DFT (r2SCAN) predicts that the (021) surface of Na2BiSbSe4 in P21/c (remark: perhaps lowered by a distortion) has a surface energy γ of 0.3 J/m2. DFT (r2SCAN) gives ErHg(110) in No. 221 a surface energy γ of 1.1 J/m2.